DFT results

α-cristobalite SiO2(101) surface with 4.9 single silanol groups/nm², reaction O-AlMe2* + OH → O-AlMe(OH)* + Me (ligand's substitution by a radical; following O-H* + AlMe3 → O-AlMe2* + CH4; the grafted Al is bonded to one O and one OH of the surface), 1.63 nm² cell by rev-vdW-DF2//r2SCAN+rVV10 (remark: not checked against measurements) → transition-state energy (relative to the separated reactants) -2.22 eV, reverse barrier (from an intermediate) 0.31 eV, overall barrier (largest rise from any state to a later one, desorption included) 0.21 eV
bare Mo(110) surface, reaction MoOCl4 → MoOCl3* + Cl* at a full inhibitor layer of bis(dimethylamino)dimethylsilane (bound by SiMe2(NMe2)2 → SiC6H17N2* + ½ H2; 2.0 per nm²), less one molecule per cell,, 1.54 nm² cell by r2SCAN+rVV10 (remark: not checked against measurements) → transition-state energy (relative to the separated reactants) -6.58 eV, activation barrier (from the adsorbed state) 0.04 eV
bare Ru(0001) surface, reaction HfCl4 → HfCl3* + Cl* at a full inhibitor layer of methanethiol (bound by MeSH → CH3S* + ½ H2; 6.3 per nm²), less one molecule per cell,, 1.57 nm² cell by optB88-vdW//r2SCAN+rVV10 (remark: not checked against measurements; an unconfirmed saddle; the inhibitors move aside, over an unknown barrier) → transition-state energy (relative to the separated reactants) -1.22 eV, activation barrier (from the adsorbed state) 0.34 eV, shift of the transition-state energy by the inhibitor (inhibited less uninhibited surface, each at its best site) 1.03 eV
amorphous Si3N4 with 4.3 NH2 and 4.3 NH per 100 Å² of surface, reaction N-H* + Ti(NMe2)4 → N-Ti(NMe2)3* + HNMe2 (Ti(NMe2)4 = tetrakis(dimethylamido)titanium) at a full inhibitor layer of acetic acid (bound by AcOH + NH2* → C2H3O2* + NH3; 4.3 per nm²), 1.16 nm² cell by HSE06-D3(BJ)//r2SCAN+rVV10 (remark: not checked against measurements; its edge-sharing tetrahedra may be unusually reactive; one patch of a glass that a learned potential made; the slab has a lower form) → transition-state energy (relative to the separated reactants) 0.82 eV, activation barrier (from the adsorbed state) 1.66 eV, shift of the transition-state energy by the inhibitor (inhibited less uninhibited surface, each at its best site) 1.30 eV, reaction energy (from the separated reactants to the adsorbed products) 0.73 eV, reaction energy (from the separated reactants to the separated products) 0.40 eV
amorphous Al2O3 surface with an OH density of 7.2 nm⁻², reaction [C6H5O]* + MoO2Cl2 → Cl* + [C6H5O]MoO2Cl at a full inhibitor layer of phenol (bound by phenol + OH* → C6H5O* + H2O; 3.6 per nm²), 1.11 nm² cell by optB88-vdW//r2SCAN+rVV10 (remark: not checked against measurements; from a constrained structure, not a true saddle; one patch of a glass that a learned potential made; the products lie above the transition state; the slab has a lower form) → transition-state energy (relative to the separated reactants) 0.07 eV
bare Co(0001) surface, reaction Ru(tmm)(CO)3 → C7H5O3Ru* + H* (by C-H scission; Ru(tmm)(CO)3 = tricarbonyl(trimethylenemethane)ruthenium) at a full inhibitor layer of acetic acid (bound by AcOH → C2H3O2* + ½ H2; 6.8 per nm²), 1.47 nm² cell by r2SCAN+rVV10 (remark: not checked against measurements; an unconfirmed saddle; the inhibitors move aside, over an unknown barrier) → transition-state energy (relative to the separated reactants) 2.55 eV, activation barrier (from the adsorbed state) 2.88 eV, shift of the transition-state energy by the inhibitor (inhibited less uninhibited surface, each at its best site) 4.94 eV
bare Pt(111), reaction [C6H7N]* + Ru(tmm)(CO)3 → [C6H7N]Ru(tmm)(CO)2* + CO (Ru(tmm)(CO)3 = tricarbonyl(trimethylenemethane)ruthenium) at a full inhibitor layer of aniline (bound by aniline → aniline*; 1.8 per nm²), 1.67 nm² cell by optB88-vdW//r2SCAN+rVV10 (remark: not checked against measurements; a spectator ligand has slipped on or left its metal; an unconfirmed saddle) → transition-state energy (relative to the separated reactants) -0.09 eV, activation barrier (from the adsorbed state) 0.69 eV
bare W(110) surface, reaction Ru(EtCp)2 → C14H17Ru* + H* (by C-H scission; Ru(EtCp)2 = bis(ethylcyclopentadienyl)ruthenium) at a full inhibitor layer of butanal (bound by butanal → C4H7O* + ½ H2; 4.0 per nm²), less one molecule per cell,, 1.48 nm² cell by rev-vdW-DF2//r2SCAN+rVV10 (remark: not checked against measurements) → transition-state energy (relative to the separated reactants) -0.02 eV, activation barrier (from the adsorbed state) 0.79 eV, shift of the transition-state energy by the inhibitor (inhibited less uninhibited surface, each at its best site) 3.43 eV, reaction energy (from the separated reactants to the adsorbed products) -0.78 eV
AlN(0001) with 0.75 ML NH2 + 0.25 ML NH3 on the surface Al atoms, reaction N-H* + MoOF4 → N-MoOF3* + HF, 1.00 nm² cell by ωB97M-V//r2SCAN+rVV10 (remark: r2SCAN+rVV10 missed its lab check on barriers; an unconfirmed saddle; other bonds change too; the polar slab has an unscreened field; the saddle may be that of another motion) → transition-state energy (relative to the separated reactants) -0.15 eV
amorphous porous organosilicate (SiCOH) with a 2:3 molar ratio of methyl groups to silicon (Si27C18O45H54 structural model), reaction Si-CH3 + H2O → Si-OH + CH4 of one molecule with one Si-CH3 bond, at one 1.84 Å bond picked for a low transition state, with the attacked Si bonded to 3 O and 1 C, and the leaving C to 3 H and 1 Si at angles of 110°, 111° and 111° to the bond by r2SCAN on r2SCAN+rVV10 geometries (remark: barely checked against measurements; the glass is a bond-switching model; probably about 0.2 eV too low, to judge by coupled cluster on molecules; includes a lasting rearrangement of the glass) → transition-state energy (relative to the free gas and the empty glass) 1.70 eV
amorphous HfO2 with 6.7 OH per nm², reaction O-H* + Hf(MeCp)2Me(OMe) → O-Hf(MeCp)2Me* + MeOH (Hf(MeCp)2Me(OMe) = methoxo(methyl)bis(methylcyclopentadienyl)hafnium) at a full inhibitor layer of aniline (bound by aniline + OH* → C6H6N* + H2O; 4.2 per nm²), 1.19 nm² cell by rev-vdW-DF2//r2SCAN+rVV10 (remark: not checked against measurements; a surface atom is drawn up, over an unknown barrier; from a constrained structure, not a true saddle; one patch of a glass that a learned potential made) → transition-state energy (relative to the separated reactants) 2.86 eV, activation barrier (from the adsorbed state) 3.55 eV, shift of the transition-state energy by the inhibitor (inhibited less uninhibited surface, each at its best site) 3.35 eV
hydrogenated amorphous silicon carbonitride (a-SiCN:H, 39 at.% H, Si36N22C28H54 cell), reaction Si-C + H2O → Si-OH + H-C of one molecule with one Si-C bond, mean over 3 typical bonds by rev-vdW-DF2 on r2SCAN+rVV10 geometries (remark: barely checked against measurements; the glass is a bond-switching model; probably about 0.2 eV too low, to judge by coupled cluster on molecules) → transition-state energy (relative to the free gas and the empty glass) 2.28 eV, activation barrier (from the molecule's lowest state beside the bond) 2.59 eV
clean TiN (100) facet, reaction [C4H7O]* + Hf(NMe2)4 → NMe2* + [C4H7O]Hf(NMe2)3* (Hf(NMe2)4 = tetrakis(dimethylamido)hafnium) at a full inhibitor layer of butanal (bound by butanal → C4H7O* + ½ H2; 5.6 per nm²), 1.78 nm² cell by rev-vdW-DF2//r2SCAN+rVV10 (remark: not checked against measurements; from a constrained structure, not a true saddle) → transition-state energy (relative to the separated reactants) 3.40 eV, activation barrier (from the adsorbed state) 3.99 eV